Calculations on AgRhS2 [R-3m, #166] with r²SCAN + spin-orbit coupling (remark: The undoped crystal's own electrons and holes change the coefficient by 10 μV/K or more up to 10¹⁸ per cm³ at 600 K and up to 10¹⁹ at 900 K, and the second set's often at heavier doping and lower temperature too. Those values, of which some even have their sign reversed, hang on the gap, and on giving electrons and holes the same relaxation time. r2SCAN usually makes a gap too narrow. HSE06 gives these bands a gap of 1.64 eV) yield an intrinsic Seebeck coefficient along the a axis at 600 K of -540 μV K⁻¹, an intrinsic Seebeck coefficient along the a axis at 900 K of -373 μV K⁻¹, an intrinsic c-axis thermopower at 600 K of -503 μV K⁻¹ and an intrinsic c-axis thermopower at 900 K of -369 μV K⁻¹.